Calculated properties

* defect complex of an oxygen vacancy and an added hydrogen atom near the a-SiO2/a-InGaZnO4 heterointerface (model 2), distance from interface 2 into the amorphous SiO2: 1.8 Å: HSE06 (remark: one site in one model; includes a wider rearrangement of the stack; not checked against measurements) binding energy relative to interstitial H 5.0 Å into amorphous SiO2, bound positive, Fermi level at the amorphous InGaZnO4 conduction band edge 1.39 eV